{"compound": "Ti2Be3Ge", "space_group": "P63/mmc", "system": "(10-13) surface", "method": "DFT (r2SCAN)", "surface formation energy [J m-2]": 2.04}
{"compound": "calcium metavanadate", "space_group": "Pmn2₁, no. 31", "system": "start: r²SCAN, carriers: electrons", "method": "G0W0 from r2SCAN", "G0W0 electron effective mass along the lightest direction [m_e]": 0.79, "assured conduction-band density of states effective mass in the G0W0 approximation [m_e]": 2.45, "n-type Fermi surface complexity factor N_v*K* from G0W0": 3.2, "assured electron complexity factor (G0W0)": 2.9}
{"compound": "AcMg2Al2", "space_group": "I4/mmm", "method": "DFT (PBEsol)", "density [g cm⁻³]": 4.40, "energy above the convex hull of competing phases [meV per atom]": -5, "electronic density of states at the Fermi level N(E_F) [per eV per atom]": 0.35}
{"compound": "ordered Hg₀.₃₇₅Zn₀.₆₂₅Se", "space_group": "P4̄, no. 81", "method": "r2SCAN+rVV10", "density [g cm⁻³]": 6.57, "energy above the convex hull of competing phases [meV per atom]": 18, "atomisation energy per atom [eV atom⁻¹]": 2.61}